Computed values

According to r2SCAN, InSb (F-43m) with Se replacing 6.25% of the Sb atoms (9.0×10²⁰ cm⁻³) (periodically repeated neutral dopants, r2SCAN+rVV10 lattice constants of the pristine host, site symmetry -43m) (remark: not checked against measurements) has a mean bond distance between the selenium atom and its first neighbours of 2.786 Å, a magnitude of the Se off-centring from the lattice site of 0.00 Å and a mean radius R_1 of the replaced atom's first coordination shell in the dopant-free host of 2.824 Å.